First-principles data

- P substituting for Si at the (113) twin boundary in C54 TiSi2, substituting for Si 0.5 Å from the boundary plane, one solute atom per 0.72 nm², with a the shortest axis and c the longest: r2SCAN (remark: not checked against measurements) segregation energy relative to a substitutional site in bulk TiSi₂ (negative = favorable segregation) 0.01 eV